When the (10-12) surface of Nb5WOs2 (space group P3121) is calculated with DFT-r2SCAN, the γ_surf is 3.09 J/m².
We ran DFT-r2SCAN on the (211) surface of Ag3Ge2Si3P6 (space group I-43m) (remark: may be polar) and found that its γ_surf is 1.03 J/m².
When a (100)-oriented Mg₃ZnN₂F₂ surface (space group Imm2, #44) is calculated with r²SCAN+rVV10, the γ_surf is 0.90 J/m².
When a (101)-oriented zinc silicate surface (space group I4̄2d, #122) is calculated with r²SCAN+rVV10, the γ_surf is 1.32 J/m².
We ran DFT-r2SCAN on the (110) surface of LaWN3 (space group Pna21) (remark: may be polar) and found that its γ_surf is 1.63 J/m².
We ran DFT-r2SCAN on a (101̄1)-oriented Fe₄AlSi₃ surface (space group R3, #146) and found that its γ_surf is 2.02 J/m².
When a (101̄0)-oriented CaAlSbTe surface (space group P6₃mc, #186) is calculated with r²SCAN+rVV10 (remark: may be polar), the γ_surf is 0.85 J/m².
When a (113)-oriented Pt₁₇Ge₉ surface (space group Amm2, #38) is calculated with DFT-r2SCAN, the γ_surf is 1.24 J/m².